{"compound": "ScNbFeAl3", "space_group": "R-3m", "system": "(11-20) surface", "method": "DFT (r2SCAN)", "surface energy [J/m2]": 1.91}
{"compound": "Ga1 O4 Sb1", "space_group": "No. 109", "method": "r²SCAN+rVV10", "theoretical band gap [eV]": 1.69}
{"compound": "VWO4", "space_group": "Pbcn", "method": "DFT (r2SCAN)", "remark": "the magnetic order is undecided", "largest atomic moment [μB]": 1.67, "magnetisation [T]": 0.00, "size of the spin polarisation at Fermi level [%]": 0.00, "lead of parallel spins over the best other order [meV per magnetic atom]": -16}
{"compound": "TiZnGa2", "space_group": "P4/mmm", "method": "BEEF-vdW", "density [g/cm³]": 6.75, "energy above competing phases [meV/atom]": -3, "states at Fermi level [per eV per atom]": 0.31}
{"compound": "Bi4 Cs5 La1 Te10", "space_group": "No. 12", "method": "r²SCAN+rVV10", "formation energy [eV/atom]": -0.94}
{"compound": "Ag24 F1 O31 Sb7 Tc1", "space_group": "No. 1", "method": "hybrid DFT (HSE06)", "theoretical band gap [eV]": 0.70}
{"compound": "Ca3 Na1 O6 Ta1", "space_group": "No. 167", "method": "DFT (r2SCAN)", "volume [Å³/atom]": 13.0}
{"compound": "Ba1 Bi1 O6 Te1 Tl1", "space_group": "No. 216", "method": "r²SCAN+rVV10", "binding energy of a hydrogen-like donor [meV]": 2.7, "orbital radius of a hydrogen-like donor [Å]": 61.2, "static permittivity that screens a point charge": 44.7}
{"compound": "(0001)-oriented Ba10 Ni5 O30 Ta4 surface", "space_group": "No. 166", "system": "without spin polarization", "method": "r²SCAN+U", "ionization potential [eV]": 4.50}
{"compound": "(001)-oriented Gd1 In13 Se20 Te1 surface", "space_group": "No. 1", "method": "r²SCAN+rVV10", "surface energy [J/m2]": 0.13}
{"compound": "(101)-oriented chalcopyrite AgGaSe2 surface", "method": "DFT (r2SCAN)", "surface energy [J/m2]": 0.36}
{"compound": "ordered Ga1.5Al0.5O3", "space_group": "No. 8", "method": "hybrid DFT (HSE06)", "magnetic moment [μB/atom]": 0.00}
{"compound": "(110)-oriented Hf4 Rh1 Ru3 surface", "space_group": "No. 229", "method": "DFT (r2SCAN)", "surface energy [J/m2]": 2.19}
{"compound": "As2 Cd1 Si1", "space_group": "No. 29", "method": "HSE06 with spin-orbit coupling where it matters, averaged at 300 K, over all directions", "mean hole mass in HSE06 [mₑ]": 0.46}
{"compound": "Mo2 Nb1 Ta1 Tc2 Ti1", "space_group": "No. 65", "method": "DFT (r2SCAN)", "bulk modulus [GPa]": 240}
{"compound": "Bi8InSe12", "space_group": "P-3m1", "method": "r²SCAN+rVV10", "density [g/cm³]": 7.21, "energy above competing phases [meV/atom]": 51, "cohesive energy [eV/atom]": 3.04, "states at Fermi level [per eV per atom]": 0.22}
{"compound": "(10-10)-oriented Cs2 O7 Sc4 surface", "space_group": "No. 162", "method": "r²SCAN+rVV10", "ionization potential [eV]": 3.91}
{"compound": "O7 Sc2 V2", "space_group": "No. 227", "method": "hybrid DFT (HSE06)", "theoretical band gap [eV]": 2.16}
{"compound": "In2 Mg3 O12 Si3", "space_group": "No. 62", "method": "DFT (r2SCAN)", "volume [Å³/atom]": 11.5}
{"compound": "Co2 Pb1 Sn1 Ta2 W2", "space_group": "No. 51", "method": "DFT (r2SCAN)", "formation energy [eV/atom]": -0.01}
{"compound": "Pt2 Sn1 Y1", "space_group": "No. 194", "method": "DFT (r2SCAN)", "formation energy [eV/atom]": -1.08}
{"compound": "As1 Hg1 Nd1 O1", "space_group": "No. 129", "method": "DFT (r2SCAN)", "bulk modulus [GPa]": 71}
{"compound": "(111)-oriented Cr3 O6 Ru1 surface", "space_group": "No. 5", "method": "DFT (r2SCAN)", "surface energy [J/m2]": 1.65}
{"compound": "Ba16 Gd1 O40 Sc15", "space_group": "No. 1", "method": "DFT (r2SCAN)", "remark": "the magnetic order is undecided", "largest atomic moment [μB]": 6.84, "magnetisation [T]": 0.07, "lead of parallel spins over the best other order [meV per magnetic atom]": 0.0}
{"compound": "As1 S3 Y3", "space_group": "No. 221", "method": "r²SCAN+rVV10", "shear modulus [GPa]": 53, "Young's modulus [GPa]": 130}
{"compound": "Ge1 Mg1 Ni2", "space_group": "No. 62", "method": "DFT (r2SCAN)", "volume [Å³/atom]": 13.9}
{"compound": "(021)-oriented Hf1 O4 Sn1 surface", "space_group": "No. 13", "method": "DFT (r2SCAN)", "surface energy [J/m2]": 1.55}
{"compound": "La4 O8 Pd3", "space_group": "No. 139", "method": "DFT (r2SCAN)", "density [g/cm³]": 7.56, "energy above competing phases [meV/atom]": 141, "cohesive energy [eV/atom]": 5.90, "states at Fermi level [per eV per atom]": 0.15}
{"compound": "V1 Zn1", "space_group": "No. 67", "method": "DFT (r2SCAN)", "volume [Å³/atom]": 13.5}
{"compound": "chalcopyrite CuBS2", "method": "the study of doping limits (r²SCAN, against HSE06's band edges)", "p-type doping limit above the valence-band top [eV]": -0.72, "n-type doping limit below the conduction-band bottom [eV]": 1.49}
{"compound": "Ag6 Mg9 Ni1", "space_group": "No. 221", "method": "DFT (r2SCAN)", "bulk modulus [GPa]": 67}
{"compound": "Fe1 Os1", "space_group": "No. 221", "method": "DFT (r2SCAN)", "shear modulus [GPa]": 134, "Young's modulus [GPa]": 346}